| Compound | Space group | Case | Functional | Remark | Binding energy of the solute–vacancy pair (positive values mean binding) [eV] |
|---|---|---|---|---|---|
| MoP | P-6m2 | vacancy-mediated iron diffusion, substituting for Mo, as a complex with a vacant Mo site | r²SCAN | not checked against measurements | 0.07 |
| TaN | P-62m | vacancy-mediated cadmium diffusion, substituting for Ta, as a complex with a vacant Ta site | RPBE on r2SCAN geometries | not checked against measurements; may not be converged with the cell's size | -0.03 |
| RhAl | Pm-3m | vacancy-mediated tantalum diffusion, substituting for Al, as a complex with a vacant Al site | RPBE on r2SCAN geometries | not checked against measurements; may not be converged with the cell's size | 0.17 |
| Ti5Si3 | P63/mcm | vacancy-mediated rhodium diffusion, substituting for Ti, as a complex with a vacant Ti site | PBEsol on r2SCAN geometries | not checked against measurements | 0.33 |